Computed values

[r2SCANh] scheelite-type BaWO4 (space group I41/a): computed direct gap Eg^dir = 6.22 eV, calculated density = 6.36 g/cm^3, energy relative to competing phases = -92 meV per atom [expt.: density = 6.4 g/cm³ (tetragonal)]
[hybrid DFT (HSE06)] CaIn2P2 (space group P63/mmc): computed direct gap Eg^dir = 1.34 eV, computed energy gap including spin-orbit interaction = 1.16 eV
[hybrid DFT (HSE06)] Zr2TiO6 (space group P42/mnm): computed direct gap Eg^dir = 4.28 eV
[hybrid DFT (HSE06)] In2(CN2)3 (space group R-3c): computed direct gap Eg^dir = 3.38 eV, computed energy gap including spin-orbit interaction = 3.38 eV, calculated density = 3.73 g/cm^3, energy relative to competing phases = 77 meV per atom
[hybrid DFT (HSE06)] Sr3Al2O6 (space group P21): computed direct gap Eg^dir = 5.36 eV, computed energy gap including spin-orbit interaction = 5.36 eV, calculated density = 3.97 g/cm^3, energy relative to competing phases = 52 meV per atom [expt.: Sr3Al2O6 (Pa-3): band gap = 6.3 eV]
[hybrid DFT (HSE06)] Rb6AlSb3 (space group P21/m): computed direct gap Eg^dir = 0.95 eV
[hybrid DFT (HSE06)] sulvanite-type copper vanadium telluride: computed direct gap Eg^dir = 1.35 eV
[r2SCAN+rVV10] phase II sodium sulfate: computed direct gap Eg^dir = 6.11 eV
[hybrid DFT (HSE06)] Mg2HfO4 (space group C2/m): computed direct gap Eg^dir = 5.49 eV, computed energy gap including spin-orbit interaction = 5.48 eV
[r2SCAN+U] ZnNiFe4O8 (space group F-43m): computed direct gap Eg^dir = 1.89 eV [expt.: Ni0.5Zn0.5Fe2O4 (alloy, Fd-3m): optical gap = 2.02 eV (ceramic, direct, sintered at 700 C)]
[DFT (r2SCAN)] Zn2SnS4 (space group I-42m): computed direct gap Eg^dir = 2.15 eV
[hybrid DFT (HSE06)] wolframite-type magnesium tungstate (space group P2/c): computed direct gap Eg^dir = 4.95 eV [expt.: band gap = 4.06 eV (wolframite, direct, optical absorption)]
[hybrid DFT (HSE06)] CaTi4O9 (space group P4/n): computed direct gap Eg^dir = 4.58 eV, calculated density = 3.50 g/cm^3, energy relative to competing phases = 105 meV per atom
[hybrid DFT (HSE06)] Li2SbF5 (space group Cm): computed direct gap Eg^dir = 6.73 eV, computed energy gap including spin-orbit interaction = 6.42 eV
[hybrid DFT (HSE06)] BeZnSn2As4 (space group I-4): computed direct gap Eg^dir = 1.16 eV, computed energy gap including spin-orbit interaction = 1.04 eV, calculated density = 5.35 g/cm^3, energy relative to competing phases = 7 meV per atom
[hybrid DFT (HSE06)] LiAl(CN2)2 (space group Pbcn): computed direct gap Eg^dir = 4.84 eV